HSE06 predicts that a substitutional silver impurity at the copper site in As4 Cu1 Hf2 (No. 115) (1 in 4) has a DOS within ~0.4 eV of EF of 0.163 states/eV per atom.
r²SCAN gives a substitutional aluminum impurity at the boron site in B1 Ni2 (No. 140) (12.5% Al) a DOS within ~0.4 eV of EF of 0.641 states/eV per atom.
LDA+SOC gives Zr substituting for U in U2Co2In (P4/mbm) (1 in 12) a DOS within ~0.4 eV of EF of 1.772 states/eV per atom.
PBEsol gives the neutral yttrium self-interstitial in Ga5 Y1 Zn1 (No. 123) (28-atom cell) a DOS within ~0.4 eV of EF of 0.339 states/eV per atom.
HSE06 predicts that the neutral titanium vacancy (15-fold site) in Al1 C1 Ti3 (No. 63) (30-atom cell) has a DOS within ~0.4 eV of EF of 0.500 states/eV per atom.
r²SCAN+D3(BJ)-ATM+SOC predicts that Nb3Ir (Pm-3n) has a DOS within ~0.4 eV of EF of 0.682 states/eV per atom.
HSE06 predicts that a substitutional germanium impurity at the carbon site (next to 3 Ta and 3 Ti) in C7 Ta3 Ti2 V2 (No. 166) (14.3% Ge) has a DOS within ~0.4 eV of EF of 0.326 states/eV per atom.
HSE06 gives In3 Zn3 Zr2 (No. 47) a DOS within ~0.4 eV of EF of 0.241 states/eV per atom.
rMS-RPBEl predicts that a neutral C-on-N antisite (next to 6 Ta) in Ta3V2CN4 (P-6m2) (40-atom cell) has a DOS within ~0.4 eV of EF of 0.443 states/eV per atom.
HSE06 gives Fe substituting for Nb in Cs2NbBr2I4 (I4/mmm) (1 in 4) a DOS within ~0.4 eV of EF of 0.166 states/eV per atom, a degree of spin polarisation around EF of -22.99 %, a M_tot per cell of 3.003 μB and a maximum local spin moment of 4.042 μB.
r²SCAN-L gives Fe1 V2 W1 (No. 225) a DOS within ~0.4 eV of EF of 0.778 states/eV per atom.
HISS gives a substitutional sodium impurity at the silver site in Ag1 Ti2 (No. 139) (20% Na) a DOS within ~0.4 eV of EF of 0.461 states/eV per atom.